(110) ScY$_2$Mg surface [P4mm], 12.4 Å thin film by r2SCAN+D3(BJ)-ATM => electronic density of states near the Fermi level (within about 0.2 eV) 1.554 states/eV per atom
(110) AlCu$_2$Mn Heusler alloy surface [Fm-3m], 8.3 Å thin film by HSE06 => electronic density of states near the Fermi level (within about 0.2 eV) 0.278 states/eV per atom, largest on-site spin moment 4.369 μB
TiZr$_2$N [Immm] by vdW-DF3-opt2 => electronic density of states near the Fermi level (within about 0.2 eV) 0.802 states/eV per atom, average v$_F$ 2.806 10⁵ m/s
(010) InAuPt$_2$La$_3$Mg$_2$ surface [Amm2], 6.6 Å thin film by HSE06 => electronic density of states near the Fermi level (within about 0.2 eV) 0.605 states/eV per atom